Simulation summary

formula  space group  method  result
GeN2SnTi4  P-6m2, no. 187  DFT (r2SCAN)  Fermi-level density of states g(E_F) in the presence of SOC 0.62 per eV per atom
GeSiTa4  P4/mcc, no. 124  DFT (r2SCAN)  Fermi-level density of states g(E_F) in the presence of SOC 0.41 per eV per atom
MnCoPtZn  F-43m  DFT (r2SCAN)  Fermi-level density of states g(E_F) in the presence of SOC 0.31 per eV per atom; cohesive energy E_c including the spin-orbit interaction 3.98 eV/atom
As4SSn5  I4/mmm, no. 139  DFT (r2SCAN)  Fermi-level density of states g(E_F) in the presence of SOC 0.39 per eV per atom
Bi  Cmcm, no. 63  r²SCAN+rVV10  Fermi-level density of states g(E_F) in the presence of SOC 0.45 per eV per atom
AsAuPd4  C2/m, no. 12  DFT (r2SCAN)  Fermi-level density of states g(E_F) in the presence of SOC 0.39 per eV per atom
Ce2PdPt2Sn3Yb  Amm2, no. 38  DFT (r2SCAN)  Fermi-level density of states g(E_F) in the presence of SOC 1.55 per eV per atom
AlPd6Sb  P4/mmm, no. 123  DFT (r2SCAN)  Fermi-level density of states g(E_F) in the presence of SOC 0.20 per eV per atom